DFT results

| Formula | Space group | System | Theory | Remark | Result |
|---|---|---|---|---|---|
| indium gallium zinc oxide | R3m, rhombohedral | point defect Ar_i, with the pure elements as reservoirs | rev-vdW-DF2 with HSE06 band edges | a lower state may be missing; not checked against measurements | formation energy with Fermi level in mid gap 5.09 eV; most stable charge with Fermi level in mid gap 2 e |
| slab model of the orthorhombic Pca21 HfO2 (011) surface (free-standing, 8 cation layers) | - | polar axis c, with 1 × (O added as a peroxide) on each face per 37 Å² cell | r²SCAN+rVV10 | not checked against measurements; it may have no barrier to the lower form; only metastable | spacing between cation layers 1 and 2 (counted from the polarization's positive face) 1.303 Å; spacing between cation layers 2 and 3 (counted from the polarization's positive face) 2.053 Å; spacing between cation layers 3 and 4 (counted from the polarization's positive face) 1.716 Å; spacing between cation layers 4 and 5 (counted from the polarization's positive face) 1.852 Å; spacing between cation layers 5 and 6 (counted from the polarization's positive face) 1.686 Å; spacing between cation layers 6 and 7 (counted from the polarization's positive face) 2.210 Å |
| an O vacancy near the interface of amorphous SiO2 on amorphous InGaZnO4 (model 2) | - | 0.5 Å into the amorphous InGaZnO4 from interface 2, total charge 0, reaction: among the atoms of the O vacancy + H2, a step that breaks In-Si, Zn-O and H-H and forms In-O, In-O, In-O, In-H, Zn-O, Zn-O and Si-H | HISS + transition-state theory with a kT/h prefactor | one path at one site in one model; a more direct path may be much lower; not checked against measurements | log10 of the zero-point-corrected forward rate per second (at 125 °C) -2.6; log10 of the zero-point-corrected forward rate per second (at 400 °C) 4.0; log10 of the zero-point-corrected reverse rate per second (at 125 °C) -14.6; log10 of the zero-point-corrected reverse rate per second (at 400 °C) -3.1 |
| antipolar orthorhombic (Pbca) HfO2 with Mg on 3.12% of the cation sites and compensating vacancies on 1.56% of the O sites | - | clamped to the polar phase's (111) plane at -1% biaxial strain, in its own lowest orientation, one quasi-random Hf31MgO63 cell | r²SCAN+rVV10 | - | effective coordination number of Mg 5.9; mean bond length of Mg 2.118 Å; effective coordination number of Hf 6.8; mean bond length of Hf 2.125 Å; effective coordination number of O 3.4; mean bond length of O 2.124 Å |
| α-cristobalite SiO2(101) with 4.9 single silanols per nm² | - | etch step (*CH2)2(*O)SiF + H2O(g) → (*CH2)(*O)SiF(OH) + *CH3 (H2O breaking the Si-C back bond; CH2 in place of two of the site's O neighbours), 1.63 nm² cell | ωB97M-V//r²SCAN+rVV10 | r2SCAN+rVV10 missed its lab check on barriers | activation barrier (from the adsorbed state) 2.30 eV; transition-state energy (relative to the separated reactants) 1.74 eV; reverse barrier 2.30 eV |
| H2O* + Cl* -> HCl* + OH* step on the Al-terminated Al3Ta(110) slab | - | - | harmonic transition-state theory on RPBE//rev-vdW-DF2 | - | log10 of the backward rate constant in s⁻¹ (300 °C, per site at unit coverages) 10.6 |
| reaction acac* + HI* → Hacac* + I* on Ru(0001) | - | Hacac: acetylacetone (enol), acac: acetylacetonate | rev-vdW-DF2 | not checked against measurements | reaction energy (each species adsorbed separately) -1.83 eV |
| amorphous Ga-Zn oxide (Ga:Zn = 1:1) | - | Ga atom (neighbours O at 1.77, 1.87, 1.89 and 1.93 Å; nearest metal Ga at 2.79 Å; 2.26 Å from the defect) at an O vacancy (charge +1; the missing O was bonded to 2 Ga and 1 Zn; nearest metals Zn at 1.9 Å, Ga at 2.1 Å, Ga at 2.3 Å, Ga at 3.2 Å and Zn at 3.2 Å) | HSE06 on r²SCAN geometries | not checked against measurements; a learned potential made the glass; it may ionize in a larger cell; this method's Ga and In couplings were 30 to 70% too small in two measured radicals; the isotropic part lacks core polarization; this form is never the stable one in HSE06 | isotropic ⁶⁹Ga hyperfine coupling 91.0 MHz; principal ⁶⁹Ga hyperfine value (smallest in size) 86.0 MHz; principal ⁶⁹Ga hyperfine value (middle in size) 87.0 MHz; principal ⁶⁹Ga hyperfine value (largest in size) 100 MHz |